Simulation summary

According to DFT (PBEsol), the GeNbPt (11-20) surface (P-6m2) (6.5 Å film) has a density of electronic states g(E) within roughly 0.2 eV on either side of the Fermi level of 0.878 states/eV per atom. According to DFT (r2SCAN), the (010) surface of Pd5Au2Zn2 (C2/m) (4.0 Å film) has a density of electronic states g(E) within roughly 0.2 eV on either side of the Fermi level of 0.464 states/eV per atom. According to r2SCAN+rVV10, the Al4IrNi2Rh (11-20) surface (R-3m) (6.2 Å film) has a density of electronic states g(E) within roughly 0.2 eV on either side of the Fermi level of 0.436 states/eV per atom. At the hybrid DFT (HSE06) level, the AuGeZn (1 1 0) surface (F-43m) (6.4 Å film) shows a density of electronic states g(E) within roughly 0.2 eV on either side of the Fermi level of 0.252 states/eV per atom. At the DFT (PBEsol) level, the As2PdZr (1 0 0) surface (P4/nmm) (7.7 Å film) shows a density of electronic states g(E) within roughly 0.2 eV on either side of the Fermi level of 0.690 states/eV per atom. According to optB86b-vdW, a (001)-cut slab of AuNi (about 14 Å thick, with Pd for the outermost Au) has a density of electronic states g(E) within roughly 0.2 eV on either side of the Fermi level of 1.072 states/eV per atom, a spin polarisation near the Fermi level of -58.56 % and a largest local magnetic moment (spin contribution) of 0.717 Bohr magnetons. At the DFT (r2SCAN) level, a (100)-cut slab of Au3Sn4 (about 8 Å thick (on the ordered crystal's own axes), with Ge for the outermost Sn) (remark: doubtful) shows a density of electronic states g(E) within roughly 0.2 eV on either side of the Fermi level of 0.316 states/eV per atom. According to BEEF-vdW, the ScTe2Y2 (1 0 0) surface (P4/mbm) (12.0 Å film) has a density of electronic states g(E) within roughly 0.2 eV on either side of the Fermi level of 1.121 states/eV per atom. At the DFT (PBEsol) level, the Ge2LaPdSi (1 0 0) surface (I4mm) (6.7 Å film) shows a density of electronic states g(E) within roughly 0.2 eV on either side of the Fermi level of 0.588 states/eV per atom. According to DFT (PBEsol), the HfPt2ScSr (1 0 0) surface (I-4m2) (4.5 Å film) has a density of electronic states g(E) within roughly 0.2 eV on either side of the Fermi level of 1.018 states/eV per atom. At the MGGAC level, CaGePtSi2 (I4mm) shows a density of electronic states g(E) within roughly 0.2 eV on either side of the Fermi level of 0.258 states/eV per atom. According to SOGGA, the (101) surface of AgSn4 (P4/nbm) (6.6 Å film) (remark: doubtful) has a density of electronic states g(E) within roughly 0.2 eV on either side of the Fermi level of 0.353 states/eV per atom. At the DFT (PBEsol) level, the CuNiRhZn (1 1 0) surface (F-43m) (4.1 Å film) shows a density of electronic states g(E) within roughly 0.2 eV on either side of the Fermi level of 1.363 states/eV per atom, a spin polarisation near the Fermi level of -49.03 % and a largest local magnetic moment (spin contribution) of 0.481 Bohr magnetons. At the HISS level, La2PdPt (R-3m) shows a density of electronic states g(E) within roughly 0.2 eV on either side of the Fermi level of 0.494 states/eV per atom and an average Fermi velocity of 5.828 10⁵ m/s. At the PBEsol+D3(BJ) level, Al3Cu4 (R3m) shows a density of electronic states g(E) within roughly 0.2 eV on either side of the Fermi level of 0.232 states/eV per atom. At the DFT (r2SCAN) level, the (110) surface of Y2NiP (Amm2) (8.3 Å film) shows a density of electronic states g(E) within roughly 0.2 eV on either side of the Fermi level of 0.568 states/eV per atom. At the DFT (LDA) level, the (100) surface of LaCuIrGe2 (I-4m2) (4.2 Å film) shows a density of electronic states g(E) within roughly 0.2 eV on either side of the Fermi level of 0.684 states/eV per atom. At the vdW-DF-cx level, the BiIrO4 (0 0 1) surface (P21/c) (7.3 Å film) shows a density of electronic states g(E) within roughly 0.2 eV on either side of the Fermi level of 0.625 states/eV per atom. According to WC, the FePt2W (1 1 0) surface (P4/mmm) (7.7 Å film) has a density of electronic states g(E) within roughly 0.2 eV on either side of the Fermi level of 0.855 states/eV per atom, a spin polarisation near the Fermi level of -22.40 % and a largest local magnetic moment (spin contribution) of 3.106 Bohr magnetons. According to AM05, the Al3Mo2V2 (0001) surface (R-3m) (6.1 Å film) has a density of electronic states g(E) within roughly 0.2 eV on either side of the Fermi level of 0.946 states/eV per atom. According to HSE12s, the (010) surface of SrAgAl2Si (Imm2) (10.9 Å film) has a density of electronic states g(E) within roughly 0.2 eV on either side of the Fermi level of 0.330 states/eV per atom. At the DFT (PBEsol) level, the InSbSn (11-20) surface (P3m1) (10.7 Å film) shows a density of electronic states g(E) within roughly 0.2 eV on either side of the Fermi level of 0.458 states/eV per atom. According to DFT (PBEsol), the SnTa2 (1 1 0) surface (I4/mmm) (10.0 Å film) has a density of electronic states g(E) within roughly 0.2 eV on either side of the Fermi level of 1.168 states/eV per atom. According to PBEsol+U, the (100) surface of U3O8 (Cmmm) (10.4 Å film) (remark: doubtful) has a density of electronic states g(E) within roughly 0.2 eV on either side of the Fermi level of 0.111 states/eV per atom and a spin polarisation near the Fermi level of 99.93 %.